First-principles data

ωB97M-V/C-PCM//B3LYP-D4 run on neutral aqueous hydrolysis of Si(NH2)3–N(CH3)2 (a cluster mimicking SiCN) at the Si–N bond, 3 further explicit waters, in pure water, associative path (remark: this method missed its lab check; the change with temperature is unreliable; ωB97M-V's Si-N barriers are far below those from measured etch rates) finished: log₁₀(k_TST/s⁻¹) per bond (pure H₂O, 80 °C) = 1.8, log₁₀(k_TST/s⁻¹) per bond (pure H₂O, 160 °C) = 2.4
r2SCAN+rVV10 run on HfO2 (amorphous), reaction Hf-O + H2O → Hf-OH + H-O of one molecule with one Hf-O bond, at one 1.92 Å bond picked for a low transition state and for a low product, with the attacked Hf bonded to 7 O, and the leaving O to 2 Hf at an angle of 113° to the bond (remark: not checked against measurements; a learned potential made the glass; other bonds change too; the search is unsure in glasses with a metal) finished: encounter complex energy relative to the infinitely separated molecule and glass = -1.33 eV
LDA + Landauer transport run on Σ3 (112)[1-10] symmetric tilt grain boundary (coherent twin) in bcc V (remark: the same calculation in r2SCAN missed its lab check; its magnetic state is unsure; may not be converged) finished: area-normalized resistance = 0.281 fΩ m², average electron reflection coefficient = 38.1 %, Landauer conductance divided by cross-sectional area = 1.356 ×10¹⁵ S/m²
r2SCAN on r2SCAN+rVV10 geometries run on clean amorphous InGaZnO4 surface, surface Zn atom (bonded to 3 O, and to Cl of the adsorbate; 2.7 Å below the adsorbate-free surface's top heavy atom) beside intact adsorbed BCl3, coverage 0.86 per nm² (remark: one small patch, and a learned potential made the glass; partly dissociated, with a bond stretched by over 18%; at best metastable, as a reacted form is lower) finished: ground-state Bader charge of Zn = 1.30 e, final-state partial charge on Zn from Bader analysis, including the charge of the core hole = 1.87 e
transition-state theory on r2SCAN+rVV10 run on a-SiO2 slab with 4.1 surface OH per nm², H2O adsorbed on a full inhibitor layer of trimethoxy(propyl)silane (bound by Si(nPr)(OMe)3 + H* → SiC5H13O2* + CH4O; 2.8 per nm²), 1.45 nm² cell, gas at 10 Pa (remark: this method missed its lab check on layers' densities and losses; one patch of a glass that a learned potential made; the slab has a lower form) finished: log10 of the equilibrium fractional coverage by the intact molecule at 250 °C, ignoring reactions = -7.9
rev-vdW-DF2 on r2SCAN+rVV10 geometries run on Si36O75H6 model of amorphous SiO2 with a 1:6 OH-to-Si ratio, one H2 molecule, at one cell's bottleneck, in a ring of 9 Si and 9 O atoms, centred 1.98 Å from the nearest atom of the undisturbed glass, closest contact H to H 2.04 Å (remark: not checked against measurements; the glass is a bond-switching model) finished: permeation energy barrier ΔE_perm (top of the easiest pathway through the glass, with the free gas as zero) = 0.49 eV, migration barrier from the lowest-energy site to the highest saddle point on the most favorable path through the glass = 0.61 eV
optB88-vdW//r2SCAN+rVV10 run on bare Mo(110) surface, reaction MoCl5 → MoCl4* + Cl* at a full inhibitor layer of 1-hexene (bound by BuCHCH2 → C6H11* + ½ H2; 0.7 per nm²), 1.54 nm² cell (remark: not checked against measurements; other bonds change too) finished: ΔE_r for forming the adsorbed products from the non-interacting reactants = -9.41 eV
PBEsol run on hydrogen-terminated Si(001) 2×1 surface, band of the Ge-H stretch of GeH bonded to B, Ge and two Si (one mode per cell) at the reacting site after the step BH3(g) + H* → BH2* + H2(g) (at a surface Ge atom next to Ge), 2.4 nm² cell (remark: the product may have lower forms) finished: harmonic frequency = 1958 cm-1
r2SCAN+rVV10 run on one titanium atom on free-standing monolayer 1H-MoSe2 with one molybdenum vacancy, where it lands finished: Bader effective charge of Ti, positive for electron loss = 1.58 e, Ti magnetic moment (Hirshfeld) = 0.27 μ_B, N↑ − N↓ = 2 μ_B, shortest Ti–Se distance d_min = 2.53 angstrom, shortest Ti–Mo distance d_min = 3.29 angstrom
r2SCAN+rVV10 run on a free-standing (-111) film of 5 cation layers cut from monoclinic (P21/c) Hf0.5Zr0.5O2, Hf and Zr in alternate planes, at +1.5% biaxial strain, bare (remark: the same calculation in HSE06 missed its lab check; the k-mesh can miss a band edge) finished: ionisation energy I from bulk E_v (mean of top and bottom faces) = 7.11 eV
r2SCAN+rVV10 run on Si22C22O33H66 supercell representing low-k OSG (SiCOH) with one terminal methyl per Si, reaction Si-O + NH3 → Si-NH2 + H-O of one molecule with one Si-O bond, at one 1.63 Å bond picked as typical, with the attacked Si bonded to 3 O and 1 C, and the leaving O to 2 Si at an angle of 133° to the bond, with the molecule beside it, before it reacts (remark: the glass is a bond-switching model) finished: Si···O separation of the attacked centre and the leaving atom = 1.63 angstrom, distance between the attacked Si and the N of the molecule = 5.01 angstrom, interatomic distance between the reacting molecule's N and the migrating H = 1.02 angstrom, interatomic distance between the departing O and the migrating H = 6.19 angstrom
binary-encounter-Bethe (BEB) theory on Hartree-Fock orbitals with an ωB97M-V threshold run on gaseous SbEt, name: ethylantimony (remark: not checked against measurements) finished: electron-impact total ionization cross section (TICS) at 50 eV = 10.8 Å², electron-impact total ionization cross section (TICS) at 70 eV = 10.8 Å², electron-impact total ionization cross section (TICS) at 100 eV = 10.0 Å², electron-impact total ionization cross section (TICS) at 200 eV = 7.45 Å², electron-impact total ionization cross section (TICS) at 500 eV = 4.17 Å², electron-impact total ionization cross section (TICS) at 1000 eV = 2.48 Å²
PBEsol on rescaled r2SCAN geometries run on nickel monoaluminide (Pm-3m), unsupported (111) film with a thickness of 1.07 nm, made, 13 atomic layers, both faces Al-terminated, with 7.1 H atoms/nm² adsorbed in an ordered layer on the top face, 300 K, current along [1-21] (remark: not checked against measurements) finished: ballistic conductance per unit width = 10.4 G₀/nm, area-normalized ballistic conductance = 0.753 ×10¹⁵ S/m², ratio of ballistic conductance per cross-sectional area to that of the bulk = 0.717, bulk-normalized conductivity (CRTA, same τ as bulk) = 0.541, G_bal/G_bal,clean along the same crystal direction = 1.10
ωB97X-D3(BJ) run on gaseous SnH3I⁻, doublet, anion of: trihydridoiodotin finished: maximum Hirshfeld spin population on a single H atom = 0.13, integrated spin density on the I atom (Hirshfeld partitioning) = 0.27
ωB97M-V//r2SCAN+rVV10 run on fluorinated α-Al2O3(0001), with 15.3 F per nm², reaction Al* + F* + Hacac(g) → Al(acac)* + HF(g) at a top Al atom (originally bonded to 3 O and 3 F), 1.37 nm² cell (remark: not checked against measurements) finished: ligand uptake energy (negative = exothermic) = 1.31 eV
HSE06 ΔSCF on r2SCAN geometries run on zinc-blende GaAs (F-43m), F on As's site, charge 0, atom: Ga with 4 As at 2.43 to 2.47 Å, 4.8 Å from the defect (remark: such values missed their lab check, which had only other elements; one k-point can split like atoms by about 0.3 eV) finished: change in gallium 2p binding energy from its perfect-crystal value = -0.15 eV
transition-state theory with Eckart tunneling on r2SCAN-D4//ωB97X-D3(BJ) run on Ni(dmap)2 + H → Ni(CH3N(CH3)CH2CH(CH2)O)(dmap) + H2 abstraction channel in the gas phase, dmap: 1-dimethylamino-2-propoxide (remark: not checked against measurements; spin-contaminated) finished: log10 of the high-pressure-limit rate constant (cm³ molecule⁻¹ s⁻¹) at 100 °C = -11.6, log10 of the high-pressure-limit rate constant (cm³ molecule⁻¹ s⁻¹) at 200 °C = -11.3, log10 of the high-pressure-limit rate constant (cm³ molecule⁻¹ s⁻¹) at 300 °C = -11.1, log10 of the high-pressure-limit rate constant (cm³ molecule⁻¹ s⁻¹) at 400 °C = -11.0
RPBE//rev-vdW-DF2 run on adlayer of Cp on Ru(0001), 1.02 nm² cell (remark: not checked against measurements) finished: E_f per adsorbate at 1.0 nm⁻² (average, referenced to CH4(g) and H2(g)) = 5.51 eV, E_f per adsorbate at 2.0 nm⁻² (average, referenced to CH4(g) and H2(g)) = 5.69 eV, E_f per adsorbate at 2.9 nm⁻² (average, referenced to CH4(g) and H2(g)) = 5.93 eV, E_f per adsorbate at 3.9 nm⁻² (average, referenced to CH4(g) and H2(g)) = 6.40 eV
scalar-relativistic r2SCAN run on krypton–tungsten neutral-atom pair in isolation, lowest electronic state found, the interaction energy over the bare nuclei's repulsion (remark: not checked against measurements) finished: screening function Φ(R = 0.8 Å) = 0.0116, screening function Φ(R = 0.9 Å) = 0.00815, screening function Φ(R = 1 Å) = 0.00579
DD-r2SCAN run on anatase TiO2 (I41/amd), Ni on Ti's site, in its lowest form at each charge (remark: the supercell may bias an open shell's anisotropy; not checked against measurements) finished: dΔE_f/dε for (001) in-plane biaxial strain (positive in tension), q = -1, ε_F = 0 at the VBM = -109 meV/%, dE_f/dε (uniaxial stress ∥ [100], tensile ε > 0, q = -1, E_F = E_VBM) = -44 meV/%
r2SCAN-D4//PBE0-D3(BJ) run on gas-phase reaction Ba(hfac)2 → Ba(hfac) + hfac, hfac: hexafluoroacetylacetonato (remark: not checked against measurements) finished: reaction enthalpy for bond cleavage at 298 K = 452.3 kJ mol⁻¹
rev-vdW-DF2 run on CHCHC on O/Ir(111) at an O precoverage of 3.9 atoms/nm², 1.03 nm² cell (remark: this method missed its lab check on clean surfaces) finished: E_f (vs. CH4(g), H2(g)) = 3.38 eV, weakening of adsorption relative to the clean surface (positive if weaker) = 0.46 eV
r2SCAN-D4/SMD//B3LYP-D4 with 12 explicit outer waters run on aqueous half-reaction [RuO(OH)4] + H2O + 2 H⁺ + 2 e⁻ ⇌ [Ru(OH)4(H2O)2] (remark: the method's mean absolute error on like measurements is 0.30 V; a structure keeps a stray imaginary mode) finished: standard reduction potential vs. SHE = 0.89 V
ωB97M-V//ωB97X-D3(BJ) run on dissociative electron attachment to gas-phase MoO2Cl2(OH2) yielding Cl⁻ and MoO2Cl(OH2) (remark: not checked against measurements) finished: thermochemical onset at 0 K = -0.17 eV
CCSD(T)//ωB97X-D3(BJ) run on process CuCl(g) + e⁻ → Cu⁺(g) + Cl(g) + 2e⁻ (remark: not checked against measurements) finished: thermochemical onset at 0 K = 11.48 eV
rev-vdW-DF2//r2SCAN+rVV10 run on Ge(111) surface with each topmost Ge atom bonded to one H atom, etch step (*Ge)3GeF + H2O(g) → (*Ge)2GeF(OH) + *GeH (H2O breaking the Ge-Ge back bond), 1.25 nm² cell (remark: not checked against measurements) finished: adsorption energy ΔE_ads of the unreacted species (more negative = more strongly bound) = -0.28 eV, product energy relative to the separated reactants = 0.60 eV
rev-vdW-DF2 on r2SCAN+rVV10 geometries run on one Cr atom on free-standing monolayer 1T-HfSe2 with two Se vacancies, one in each face and as close as they can be (remark: not checked against measurements; the empty opening is metastable; assumes that the spin changes freely) finished: through-plane migration barrier across the sheet from the landing site = 0.93 eV
r2SCAN+rVV10 run on atomic O adsorbed on amorphous Si3N4 with 4.3 F and 4.3 NH per nm², coverage 0.86 per nm² (remark: one small patch, and a learned potential made the glass; the surface is metastable, as it has a lower form; a bond of the surface opens) finished: slab deformation energy = 3.09 eV, adsorbate-surface interaction energy relative to the deformed fragments = -8.69 eV, nonlocal correlation contribution to the adsorption energy (dispersion) = -0.06 eV, ΔE_ZPE on adsorption = 0.12 eV, maximum harmonic frequency of the adsorbate = 1095 cm-1
r2SCAN+rVV10 run on adsorbate-free (111) surface of CoSi2 with Si/Co/Si as its top three atomic layers, surface Si atom (bonded to 3 Co and 2 Si, and to C of the adsorbate; 1.4 Å below the adsorbate-free surface's top heavy atom) beside reacted CF (split into C (on Si) and F (on Si)), coverage 0.91 per nm² (remark: other products may be lower) finished: smallest bonded Si–Co distance = 2.28 angstrom, largest bonded Si–Co distance = 2.31 angstrom, d(Si–Si) = 2.55 angstrom, substrate–adsorbate bond distance d(Si–C) = 2.00 angstrom
PBEsol + harmonic transition-state theory on rescaled r2SCAN geometries and vibrations run on tantalum(III) nitride (P-62m), Cl hopping between interstitial positions, at rest Cl takes a site of N and pushes that atom out, in the fastest direction, nearly isotropic (remark: not checked against measurements; the small cell strains the interstitial, raising its energy; the small cell strains the saddle, raising its energy; one saddle of the network is mostly a move of host atoms, with an assumed prefactor; a lower path may have been missed; most of the impurity would be trapped at vacancies, so a measured diffusivity would be lower) finished: log₁₀[D(100 °C)/(m² s⁻¹)] = -58.3, log₁₀[D(400 °C)/(m² s⁻¹)] = -35.2, log₁₀[D(800 °C)/(m² s⁻¹)] = -24.5, Arrhenius activation energy E_a of diffusion at 400 °C = 3.84 eV, log10 of the diffusion pre-exponential factor D_0 (m²/s) at 400 °C = -6.5
HSE06 run on hafnium(IV) silicate (I41/amd), Hf-site vacancy neighboring an O-site vacancy, in its lowest form at each charge (remark: the supercell may bias an open shell's anisotropy; not checked against measurements) finished: CTL (-2/-3) referenced to the valence band edge, cell volume changed hydrostatically by -1.5% = 4.775 eV, CTL (-2/-3) referenced to the valence band edge, cell volume changed hydrostatically by +1.5% = 4.815 eV, Fermi level above E_V at which the stable charge state changes between -2 and -3, with -2% biaxial strain in the (001) plane = 4.788 eV, Fermi level above E_V at which the stable charge state changes between -2 and -3, with +2% biaxial strain in the (001) plane = 4.792 eV, ε(-2/-3) − E_VBM for the lowest-energy orientation under [100] uniaxial stress at -1% strain = 4.816 eV, ε(-2/-3) − E_VBM for the lowest-energy orientation under [100] uniaxial stress at +1% strain = 4.819 eV
r2SCAN+rVV10//rev-vdW-DF2 run on reaction of Sc(CH3CH(CH2)CH3)I2* with H* to form ScI2* and CH3CH(CH3)CH3* on Al/Sc-terminated Al3Sc(111) (remark: the same calculation in rev-vdW-DF2 missed its lab check; the saddle is only one stage's, and another may be higher; DFT didn't follow the whole path) finished: activation energy relative to the separately adsorbed reactants = 0.84 eV